First-principles data

scalar-relativistic PBE0 gives the isolated neutral P–La diatomic system (lowest state found, impact parameter b = 0, vs. Ecm) (remark: not checked against measurements) a distance of closest approach r0 at E = 1000 eV of 0.572 Å and a distance of closest approach r0 at E = 3000 eV of 0.3869 Å. LAK ΔSCF on r2SCAN geometries predicts that a Zn atom (neighbours O at 1.88, 1.90 and 1.90 Å; nearest metal Zn at 2.83 Å; 2.55 Å from the defect) at an O vacancy (charge +2; the missing O was bonded to 3 In and 1 Zn; nearest metals In at 2.3 Å, Zn at 2.5 Å, In at 2.7 Å, In at 3.2 Å and In at 3.3 Å) in In-Zn-O in the amorphous phase (In:Zn at. ratio 1:2) (remark: not checked against measurements; a learned potential made the glass; without the cell's charged background, about 0.2 eV higher per unit of positive charge) has a Zn 2p XPS binding energy shift vs. the mean over Zn atoms in the defect-free film of 0.54 eV. PBEsol on HSE06 geometries gives a Si dangling bond (backed by two Si and one O) (charge +1; 1.0 Å into the Si from the Si/SiO2 interface at the channel's lower face; nearest its centre are Si at 0.0 Å, O at 1.6 Å and Si at 2.3 Å) in a stack of Al-doped HfO2/SiO2 on Si(001) (remark: atoms' shifts narrowly missed their lab check; one small model of the interface) an initial-state Si 2p XPS shift produced by the defect at a single atomic site 0.0 Å from its center of 1.37 eV, an initial-state O 1s XPS shift produced by the defect at a single atomic site 1.6 Å from its center of 0.96 eV, a defect-induced Si 2p BE shift without final-state effects (mean of 2 atoms 2.3 Å from the defect center) of 0.67 eV, an initial-state Si 2p XPS shift produced by the defect at a single atomic site 3.0 Å from its center of 0.46 eV, an initial-state Si 2p XPS shift produced by the defect at a single atomic site 3.2 Å from its center of 0.52 eV and an initial-state Si 2p XPS shift produced by the defect at a single atomic site 3.4 Å from its center of 0.45 eV. rev-vdW-DF2 predicts that Ni(CH2CHCH) adsorbed on Al/Ni-terminated NiAl(110) has a sum of net atomic Bader charges over the adsorbate of -1.33 e, a ΔWF on adsorption, 0.94 nm² per adsorbate of -0.48 eV and a highest harmonic vibrational frequency of the adsorbate of 3076 1/cm. B2GP-PLYP-D3(BJ)//ωB97X-D3(BJ) gives gaseous Si2H5(NiPr2) (name: (diisopropylamino)disilane) (remark: the ion is at best metastable) an EA (adiabatic) of -0.74 eV. PBEsol on r2SCAN+rVV10 geometries gives anatase-type TiO2 containing 1 oxygen vacancy and 2 Ti-site Y for every 12 formula units (most stable configuration found, fully relaxed cell, P1 symmetry, ideal anatase axes with a ≤ b) (remark: this method missed its lab check) an a-axis high-frequency permittivity ε∞ of 5.84, an optical dielectric constant along the b axis of 5.33 and an ε∞ (E ∥ c) of 5.36. CCSD(T)//PBE0-D3(BJ) gives the gas-phase reaction AlBr3 + HF → AlFBr2 + HBr (remark: not checked against measurements; the saddle lies below the separated products; the reactants first form a complex; the barrier from the reactants' complex may be much higher) a single-step enthalpy of the transition state relative to separated reactants at 298 K of -31.5 kJ mol⁻¹. r2SCAN with semicore states gives an O atom (bonded to 3 Ga at 1.86 to 1.88 Å) in amorphous InGaZnO4 (defect-free, quenched sample 5) (remark: such values missed their lab check; a learned potential made the glass) a ¹⁷O quadrupole coupling C_Q (eQV_zz/h) of 5.70 MHz. transition-state theory on rev-vdW-DF2//r2SCAN+rVV10 predicts that the reaction O-H* + Ru(EtCp)(NC4H4) → O-Ru(NC4H4)* + EtCpH (Ru(EtCp)(NC4H4) = (ethylcyclopentadienyl)(pyrrolyl)ruthenium) on Cu2O(100) with 5.6 bridging OH per nm² (a model of copper's native oxide) (1.43 nm² cell, gas at 10 Pa) (remark: this method missed its lab check on sticking probabilities; a lower path may exist; with estimated vibrations) has a lg(r_net / s⁻¹) per site, competing pathways excluded, T = 150 °C of -14.3, a lg(r_net / s⁻¹) per site, competing pathways excluded, T = 250 °C of -11.8, a lg(r_net / s⁻¹) per site, competing pathways excluded, T = 350 °C of -10.1 and a lg(r_net / s⁻¹) per site, competing pathways excluded, T = 450 °C of -8.9. r2SCAN+rVV10 gives HfO2:Ce in the polar orthorhombic phase at 12.5% cation substitution, the dopants filling adjacent (100) cation planes in turn (zero stress, Hf28Ce4O64 supercell, homogeneous switching via Pbcm with O atoms crossing the cation planes) (remark: not checked against measurements) a ferroelectric switching barrier of 157.3 meV per formula unit, an energy offset of the reversed-polarization state from the starting state, without dopant migration of 0.0 meV per formula unit and a half of the polarisation reversal 2P_s along the c-axis of 68.7 μC/cm2. r2SCAN+rVV10//rev-vdW-DF2 predicts that C2 adsorbed on Ni/Si-terminated NiSi(111) (remark: the same calculation in rev-vdW-DF2 missed its lab check) has a ΔEf [CH4(g)/H2(g) reference] of 3.79 eV. RPBE//rev-vdW-DF2 gives the reaction MoO2F2* + Zn* → MoO2F* + ZnF* on Mo(110) (remark: the saddle is only one stage's, and another may be higher; a lower path, on which other bonds change too, may exist; the barrier may be too low, as DFT didn't follow the whole path; DFT didn't follow the whole path) an activation energy Ea (reference: reactants adsorbed separately) of 0.66 eV. PBEsol on r2SCAN+rVV10 geometries gives a slab model of the antipolar orthorhombic Pbca Hf0.5Zr0.5O2 (010) surface (free-standing, 6 cation layers) (10.0 x 5.2 x 5.1 Å reference cell for hkl, interleaved Hf and Zr planes, top and bottom surfaces each with 5 H2O adsorbed per 51 Å² cell) (remark: not checked against measurements) an energy with respect to the bulk monoclinic (P21/c) phase and isolated H2O at 0 K of -40.2 meV per cation and an energy of the parent bulk crystal relative to the bulk monoclinic (P21/c) phase of 40.9 meV per cation. r2SCAN-D4//ωB97X-D3(BJ) gives the gas-phase ion-pair formation e⁻ + AsO2 → AsO⁺ + O⁻ + e⁻ (remark: not checked against measurements) a thermochemical threshold at 0 K of 10.94 eV. optB88-vdW//rev-vdW-DF2 predicts that RuCp2 adsorbed on Ru(10-11) (remark: the same calculation in rev-vdW-DF2 missed its lab check on binding energies) has a harmonic ΔG_ads at 200 °C, 10 Pa of -0.07 eV, a harmonic ΔG_ads at 300 °C, 10 Pa of 0.18 eV and a harmonic ΔG_ads at 400 °C, 10 Pa of 0.43 eV. PBEsol (partly with r2SCAN force constants) + T-matrix and Boltzmann transport predicts that cobalt on a lattice site in Si-I (neutral charge state, 1 unpaired electron, defect concentration 1 × 10²⁰ cm⁻³) (remark: the same calculation in r2SCAN missed its lab check; leaves out scattering by the defect's spin or reorientation; rough, as its electronic state depends on the k-points) has a ⟨τph-def⁻¹⟩ at 1 THz (IFC perturbation only) of 7.5 ns⁻¹, a ⟨τph-def⁻¹⟩ at 1.5 THz (IFC perturbation only) of 190 ns⁻¹, a ⟨τph-def⁻¹⟩ at 2 THz (IFC perturbation only) of 420 ns⁻¹, a ⟨τph-def⁻¹⟩ at 3 THz (IFC perturbation only) of 72 ns⁻¹, a ⟨τph-def⁻¹⟩ at 4 THz (IFC perturbation only) of 100 ns⁻¹ and a ⟨τph-def⁻¹⟩ at 6 THz (IFC perturbation only) of 100 ns⁻¹. r2SCAN-D4//ωB97X-D3(BJ) predicts that electron-impact dissociative attachment of ReO3H gas forming ReO2H and O⁻ (remark: not checked against measurements; a ground state's spin is unsure) has a thermochemical threshold at 0 K of 5.49 eV. rev-vdW-DF2 predicts that the reaction CHCCHCHC* → CCHCHC* + CH* on Ir(111) (remark: not checked against measurements) has a ΔE of reaction with adsorbates at infinite separation of -0.46 eV. PBEsol on rescaled r2SCAN geometries predicts that F at a vacancy trap on the Si sublattice of CoSi (space group #198) (remark: not checked against measurements) has a log₁₀ cv for 50% F trapping at 100 °C (cv in vacancies per host atom) of -47.5, a log₁₀ cv for 50% F trapping at 400 °C (cv in vacancies per host atom) of -26.6 and a log₁₀ cv for 50% F trapping at 800 °C (cv in vacancies per host atom) of -17.0. rev-vdW-DF2 gives solid Al2(OtBu)6 (molecular crystal, space group P-1, 1 formula unit per primitive cell, hypothetical packing copied from the In analogue, an ordered model of a disordered crystal) (remark: this method missed its lab check on differences between like compounds; melting and decomposition are ignored; this method overstates metal-organics' vapor pressures, on average over tenfold; this functional's sublimation energies depend on the pseudopotentials) a log10(p_vap/Pa) at 25 °C of -5.2, a log10(p_vap/Pa) at 100 °C of -0.4, a log10(p_vap/Pa) at 150 °C of 1.8, a log10(p_vap/Pa) at 200 °C of 3.5 and a solid–vapour equilibrium temperature at 1 Torr of 432 K. HSE06 on r2SCAN geometries gives an In atom (bonded to 6 O; 2.85 Å from the defect) at an O vacancy holding one H (charge +1; as H on metal; the missing O was bonded to 2 In and 2 Ga; nearest metals In at 2.2 Å, Ga at 2.4 Å, Ga at 2.4 Å, In at 2.8 Å and Ga at 3.4 Å) in In-Ga-O in the amorphous phase (In:Ga at. ratio 1:1) (remark: such values missed their lab check, which had only other elements; a learned potential made the glass) a ¹¹⁵In NMR quadrupolar coupling parameter C_Q of -315 MHz. optB86b-vdW on r2SCAN geometries predicts that Ru on Si's site in Ti3SiC2 (space group P63/mmc) (remark: not checked against measurements) has a heat of solution of ruthenium (references: bulk Ru and bulk Si) of 1.18 eV. HSE06+rVV10 on r2SCAN+rVV10 geometries gives single Cu atom on freestanding 1H-WSe2 monolayer with two adjacent Se column vacancies (four Se atoms missing) (remark: not checked against measurements; leaving the opening costs more) a ΔE‡ for passage through the sheet, relative to the landing site of 1.24 eV. RPBE gives the Zr vacancy on the Si/Zr-terminated (001) surface of C49 ZrSi2 (non-reconstructed surface) (remark: the same calculation in r2SCAN missed its lab check on pure metals' adatoms; its lowest form is Si vacancy plus Si on Zr's site; a lower path may exist; a lower form of the defect may exist; may not be converged with the cell's size; this ideal face wouldn't be stable in equilibrium) an energy barrier to migration parallel to [100] of 2.17 eV, a Q∥ (E_f + Em) for diffusion parallel to [100], stoichiometric crystal at 300 °C of 2.54 eV, a hopping barrier along [100] measured from the deepest metastable state on the hop path of 2.02 eV and an energy of the saddle point for diffusion in the [100] direction with respect to the unreconstructed defect of 1.78 eV.